{"formula": "Au3La intermetallic", "sg": "P4/mmm, no. 123", "xc": "DFT (PBE)", "bulk modulus B [GPa]": 79}
{"formula": "ReMn5Pt2 intermetallic", "sg": "P4/mmm, no. 123", "case": "+1.5% biaxial strain in the (001) plane", "xc": "DFT-LDA", "net magnetization [μB per atom]": 0.37}
{"formula": "Al1 In1 N1 Sb1", "sg": "Cm, no. 8", "xc": "DFT-LDA", "remark": "doubtful", "average DOS within approximately ±0.2 eV of the Fermi level [states/eV per atom]": 0.231}
{"formula": "HfTa2C3 (hafnium tantalum carbide)", "sg": "P-3m1, no. 164", "xc": "DFT (PBE)", "average DOS within approximately ±0.2 eV of the Fermi level [states/eV per atom]": 0.279}
{"formula": "MgCuO2 (magnesium copper oxide)", "sg": "Ama2, no. 40", "xc": "DFT (PBE)", "average volume per atom [Å^3/atom]": 12.6}
{"formula": "As1 Ga1 In1 P1", "sg": "R3m, no. 160", "xc": "PET-OMat-S (machine-learned potential)", "remark": "without LO-TO splitting", "highest optical phonon frequency at Γ [cm⁻¹]": 304}
{"formula": "N1 O2 Ru1 Sr1", "sg": "P4/mmm, no. 123", "xc": "AM05", "net magnetization [μB per atom]": 0.00}
{"formula": "Ge3 O8 Si1", "sg": "C2, no. 5", "case": "-2.4% biaxial strain in the (010) plane", "xc": "HSE06@PBE", "computed smallest direct gap [eV]": 5.502}
{"formula": "Li3 O4 Sb1", "sg": "I4/mmm, no. 139", "case": "+2.4% biaxial strain in the (001) plane", "xc": "DFT (PBEsol)", "average high-frequency dielectric constant": 4.290, "isotropically averaged refractive index n(λ → ∞)": 2.071, "signed birefringence (n_ε − n_ω)": -0.080, "lowest optical phonon frequency at Γ (imaginary shown as negative) [cm⁻¹]": -39.37}
{"formula": "TiHfNb3Ru5 intermetallic", "sg": "Pm, no. 6", "xc": "SevenNet-l3i5 (machine-learned potential)", "lowest optical phonon frequency at Γ (imaginary shown as negative) [cm⁻¹]": 15.08}
{"formula": "ZrMoP (zirconium molybdenum phosphide)", "sg": "P-62m, no. 189", "case": "+1.6% biaxial strain in the (0001) plane", "xc": "optB88-vdW", "remark": "doubtful: it includes the strain energy of another functional's geometry", "elastic strain energy [meV/atom]": -9.554}
{"formula": "HfGe3O8", "sg": "P-42m", "xc": "r2SCAN meta-GGA", "static dielectric constant": 20.5}
{"formula": "B1 N1", "sg": "P6_3/mmc, no. 194", "case": "started as NiAs type", "xc": "DFT-LDA", "ΔE_f [eV atom⁻¹]": 0.13, "experimental value": "B1 N1 (hexagonal, P63/mmc): formation enthalpy = -60.7 kcal/mol (298 K, combustion calorimetry)"}
{"formula": "CsSrBr3", "sg": "Pnma", "case": "+1% biaxial strain in the (001) plane", "xc": "PBE0@PBE", "computed smallest direct gap [eV]": 6.403}
{"formula": "Se1 Ta1 Te3 W1", "sg": "P3m1, no. 156", "xc": "DFT (PBEsol)", "computed E_gap [eV]": 0.00}
{"formula": "marcasite-type OsP2", "case": "+2% uniaxial strain along [100]", "xc": "r2SCAN meta-GGA", "remark": "without LO-TO splitting", "highest optical phonon frequency at Γ [cm⁻¹]": 531}